Computed values

the aqueous cleavage of the Si-O bond of Si(OH)3-OAs(OH)2 (a cluster model of arsenic-doped oxide) by water (3 further explicit waters, in pure water, associative path) was studied in ωB97M-V/C-PCM//B3LYP-D4 (remark: this method missed its lab check), where its overall free-energy barrier ΔG‡ (25 °C, largest climb from the reactants or any earlier minimum) equals 85.9 kJ mol⁻¹ and its common logarithm of the transition-state theory (TST) rate per bond per second in pure water at 25 °C equals -2.3. Within ωB97M-V/SMD//B3LYP-D4, hydrolytic Si–N scission by liquid H2O in a Si(OH)3-NH2 cluster representing silicon nitride (4 further explicit waters, in pure water, associative path) (remark: this method missed its lab check; ωB97M-V's Si-N barriers are far below those from measured etch rates) is found to have an overall free-energy barrier ΔG‡ (25 °C, largest climb from the reactants or any earlier minimum) of 55.7 kJ mol⁻¹ and a common logarithm of the transition-state theory (TST) rate per bond per second in pure water at 25 °C of 3.0.